Computed values

Task: estimate the HSE06 result for WSi2C3 (100) (#119) (7.8 Å film).
Answer: computed energy band gap 0.00 eV

Task: estimate the r2SCAN result for Al4CoRh2Ir (10-10) (#166) (4.8 Å film).
Answer: computed energy band gap 0.00 eV

Q: What does HSEsol give for Ba2Au2Sn (Immm)?
A: The computed energy band gap is 0.00 eV.

Task: estimate the vdW-DF3-opt2 result for TaPt3TeSe7 (#6).
Answer: computed energy band gap 0.00 eV